Calculated properties

* ZrW3Si2 (Fmm2): MACE-MPA-0 (machine-learned potential) min. optical phonon freq. at Γ (imag. as negative) 80.81 cm⁻¹